According to r2SCAN+rVV10, the (101) facet of La$_5$Cu$_4$Zn [No. 123] (7.1 Å film) (remark: doubtful) has an electronic density of states near the Fermi level (within about 0.2 eV) of 0.991 states/eV per atom.

According to hybrid DFT (HSE06), the (11-20) facet of Be$_2$Hf [No. 191] (3.8 Å film) has an electronic density of states near the Fermi level (within about 0.2 eV) of 0.723 states/eV per atom.

At the r2SCAN+rVV10 level, the (111) surface of Ni6Zn2N [Fm-3m] (16.6 Å film) shows an electronic density of states near the Fermi level (within about 0.2 eV) of 0.498 states/eV per atom.

At the r2SCAN+SOC level, CaPtPdGa$_2$ [No. 129] shows an electronic density of states near the Fermi level (within about 0.2 eV) of 0.429 states/eV per atom.

At the DFT (LDA) level, Hf$_3$Cu$_4$Si$_2$ [No. 189] shows an electronic density of states near the Fermi level (within about 0.2 eV) of 0.335 states/eV per atom.

According to DFT (r2SCAN), TaNbWMo [No. 99] has an electronic density of states near the Fermi level (within about 0.2 eV) of 0.642 states/eV per atom and an average v$_F$ of 6.966 10⁵ m/s.

At the hybrid DFT (HSE06) level, the (11-20) facet of Ta$_4$CN$_3$ [No. 187] (7.4 Å film) shows an electronic density of states near the Fermi level (within about 0.2 eV) of 0.340 states/eV per atom.

At the MS-B86bl level, a film with its surfaces parallel to the (110) planes of RhCo (about 9 Å thick ({100} on the underlying cubic axes), with Nb for the outermost Co) shows an electronic density of states near the Fermi level (within about 0.2 eV) of 0.989 states/eV per atom, an electron spin polarization in an energy window around E$_F$ of -14.77 % and a largest atomic spin magnetic moment of 1.999 Bohr magnetons.

According to BLYP, the (11-20) surface of PtPdAgB [R3m] (7.7 Å film) has an electronic density of states near the Fermi level (within about 0.2 eV) of 0.313 states/eV per atom.

According to DFT (LDA), the (110) facet of MgHfPtZn [No. 216] (6.8 Å film) has an electronic density of states near the Fermi level (within about 0.2 eV) of 0.701 states/eV per atom.

At the hybrid DFT (HSE06) level, a film with its surfaces parallel to the (100) planes of Zr$_2$AlSi$_2$ (about 8 Å thick (on the ordered crystal's own axes)) shows an electronic density of states near the Fermi level (within about 0.2 eV) of 0.396 states/eV per atom.

At the DFT (PBEsol) level, the (0001) facet of Ta$_2$WCo$_9$ [No. 164] (6.2 Å film) shows an electronic density of states near the Fermi level (within about 0.2 eV) of 1.183 states/eV per atom, an electron spin polarization in an energy window around E$_F$ of -55.69 % and a largest atomic spin magnetic moment of 0.826 Bohr magnetons.

At the hybrid DFT (HSE06) level, the (11-20) surface of HfTiAsP [P-3m1] (9.0 Å film) shows an electronic density of states near the Fermi level (within about 0.2 eV) of 0.344 states/eV per atom.

At the DFT (PBEsol) level, the (11-20) facet of PtNi$_3$ [No. 166] (6.5 Å film) shows an electronic density of states near the Fermi level (within about 0.2 eV) of 1.713 states/eV per atom, an electron spin polarization in an energy window around E$_F$ of -68.08 % and a largest atomic spin magnetic moment of 0.826 Bohr magnetons.

According to r2SCAN+SOC, the (110) facet of Ta$_5$Pd [No. 123] (7.0 Å film) has an electronic density of states near the Fermi level (within about 0.2 eV) of 1.205 states/eV per atom.

According to DFT (LDA), the (110) facet of Mo$_5$Pt$_4$ [No. 139] (17.7 Å film) has an electronic density of states near the Fermi level (within about 0.2 eV) of 0.920 states/eV per atom.